r²SCAN run on tetragonal SiS2 finished: STH level depth = 0.57 eV, self-trapping energy of the hole polaron = 0.04 eV
PBEsol run on BaCu2Ga intermetallic (R-3m), (10-17) slab finished: surface energy σ = 0.87 J m⁻²